First-principles data

At the PBE0-D3(BJ)/SMD//B3LYP-D4 level, the reaction between H2O and Ga(OH)2(OGaF2(H2O))(H2O) in water yielding GaF2(OH)(H2O) and Ga(OH)3(H2O) (undissociated molecules at 1 mol/L in pure water, no explicit solvent) (remark: checked against only a few measurements) shows a Gibbs energy of reaction at 25 °C of 41.1 kJ/mol.

According to r2SCAN+rVV10, Mo(CO)6/Ge(100)-(2×1)-Cl (one Cl bonded to each dimer atom) (coverage 0.78 per nm², intact) has a net Bader charge on the adsorbate of -0.03 e and a vacuum level shift on adsorption of -0.03 eV.